DFT results

BaCaN$_{4}$ in C2, monoclinic, neutral calcium-site vacancy, 24 atoms per supercell by HSE06 => DOS within ~0.4 eV of E$_{F}$ 0.354 states/eV per atom
(100)-oriented Hg$_{3}$Zn$_{2}$Te$_{5}$ surface in Imm2, orthorhombic, slab thickness = 8.9 Å by r²SCAN => surface energy per unit area 0.2 J/m2
CsGdS$_{2}$ in P6$_{3}$/mmc, hexagonal by B3PW91 => calculated widest band gap in the vicinity of the Fermi level 3.245 eV, calculated energy gap between occupied and unoccupied states 3.245 eV, highest spin magnetic moment among all atomic sites 6.852 μ_B
Sc$_{9}$Al$_{3}$N$_{2}$ in P$\bar{3}$m1, trigonal, neutral scandium-site vacancy (14-fold site), 28 atoms per supercell by PBEsol => DOS within ~0.4 eV of E$_{F}$ 0.720 states/eV per atom
Mg$_{2}$HfSnO$_{6}$ in R3, rhombohedral, vanadium at the hafnium position, site fraction 1/4 by HSE06 (remark: doubtful: it includes the strain energy of another functional's geometry) => energy of substitution 3.6 eV
Sr$_{8}$BiSb$_{5}$ in I$\bar{4}$, tetragonal, neutral antimony-site vacancy (site 2 of 2), 28 atoms per supercell by r²SCAN => DOS within ~0.4 eV of E$_{F}$ 0.433 states/eV per atom
BaAg$_{2}$GeSeTe$_{3}$ in P1, triclinic by LDA => calculated widest band gap in the vicinity of the Fermi level 0.304 eV, calculated energy gap between occupied and unoccupied states 0.104 eV
ZrSnPtS6 in Cm by optB88-vdW => calculated smallest direct gap 1.381 eV
beta-SeO2 in Pmc21, Cr substituting for Se (site 2 of 2), 1 in 8 by rVV10 => energy of substitution -2.6 eV
Ti$_{3}$Co$_{5}$Al$_{2}$ in P4/mmm, tetragonal by r²SCAN (remark: doubtful) => elastic stiffness coefficient c$_{44}$ 110.5 GPa, isotropic Poisson ratio (VRH) 0.246, aggregate compressional wave velocity V$_{P}$ 6.927 km s⁻¹, transverse elastic wave velocity in the polycrystal 4.020 km s⁻¹, Debye temperature from elastic constants 571.3 K
Ca$_{2}$Ni$_{3}$ZnSi$_{4}$ in C222, orthorhombic, platinum at the nickel position (4-fold site), site fraction 1/9 by LDA => DOS within ~0.4 eV of E$_{F}$ 0.430 states/eV per atom
Ti3VC2N2 in Cm, (010) surface, 4.5 Å film by r²SCAN => surface energy per unit area 3.3 J/m2